silver(I) nitrate in No. 161 | r2SCAN meta-GGA (remark: signs depend on the cell's orientation) | linear electrooptic coefficient r13 (electronic only): -2.01 pm/V | linear electrooptic coefficient r33 (electronic only): -2.42 pm/V | linear electrooptic coefficient r51 (electronic only): -3.00 pm/V | linear electrooptic coefficient r22 (electronic only): 2.72 pm/V
Ti<sub>2</sub>Rh<sub>6</sub>B in No. 225 | r2SCAN meta-GGA | λ<sub>ep</sub>: 0.31 | percentage of the electron-phonon coupling constant λ from the three lowest branches: 14 % | superconducting transition temperature: 0.00 K | superconducting critical temperature T<sub>c</sub> (anisotropic calculation): 0.00 K | electronic specific heat coefficient γ including electron-phonon enhancement: 15 mJ/(K² mol of formula units) | spin-summed density of states at the Fermi energy: 0.54 per eV per atom
ferroelectric LiNbO3 in R3c, holes | PBEsol on HSE06 bands+SOC (remark: The power factor isn't converged with the carriers' mesh of wavevectors; At their thermal speed the carriers would travel less than 0.5 nm between collisions, so transport in bands, which the calculation assumes, doesn't hold) | DOS effective mass including valley degeneracy at room temperature: 5.2 m0 | effective DOS N<sub>eff</sub> (T = 300 K): 30 ×10¹⁹ per cm³ | modeled Seebeck coefficient at a carrier concentration of 1 × 10¹⁸ cm⁻³ and 300 K: 670 μV/K | PF_max (model, 300 K): 6.3 μW/(cm K²) | electronic part of the relative permittivity (ε<sub>el</sub>): 4.60 | static dielectric constant: 33.4
AgInCr<sub>4</sub>Se<sub>8</sub> in No. 216 | r2SCAN and HSE06 | electronic part of the relative permittivity (ε<sub>el</sub>): 9.52 | ionic dielectric constant: 2.13 | refractive index (RI): 3.09 | double refraction: 0.000 | reflectance in the transparent region below the gap: 0.261 | electronic part of the polarisability (α<sub>el</sub>): 55.3 Å³ per formula unit